Computed values

compound; symmetry; functional; volume per atom [Å³/atom]
monoclinic Rb₃K₅O₄; Cm, No. 8; r2SCAN meta-GGA; 23
Co3Ni; P63/mmc; DFT (PBEsol); 10